First-principles data

[r²SCAN ΔSCF] 2H-Se2W, pair made of a missing Se atom and substitutional Re on the W site (v_Se–Re_W), 2H polytype, at the measured lattice, charge +1, atom: Re with 5 Se at 2.47 to 2.51 Å and 2 W at 3.07 Å, part of the defect (remark: such values missed their lab check, which had only other elements; the frozen core may make Re's shifts too large): initial-state contribution to the Re 4f core-level shift relative to substitutional Re on the W site in charge state +1 = -0.07 eV